Simulation summary

compound  symmetry  functional  result
Ba$_{3}$Zn$_{3}$Bi  P6$_{3}$/m  r2SCAN  ρλ along the worst axis 423 ×10⁻¹⁶ Ω m²
Li$_{4}$ScPu$_{3}$Se$_{8}$  R$\bar{3}$m  r2SCAN  effective valence band density of states (300 K) 2e+21 per cm³; separation of the two highest valence bands in the VBM spin channel 0.00 eV; energy distance to the opposite-spin VBM 1.12 eV
Cu2FeO4  I41/amd  r2SCAN+U  imaginary part of the interband dielectric function at 3 eV 7.7; imaginary part of the interband dielectric function at 5 eV 2.2
HfZr$_{2}$Ga  P4/mmm  r2SCAN  electron occupation of the 5d subshell per hafnium atom 3.0; band center ε_5d − E$_{F}$ of occupied Hf states -1.60 eV; electron occupation of the 4d subshell per zirconium atom 3.1; band center ε_4d − E$_{F}$ of occupied Zr states -1.60 eV; electron occupation of the 4s subshell per gallium atom 1.1; band center ε_4s − E$_{F}$ of occupied Ga states -6.91 eV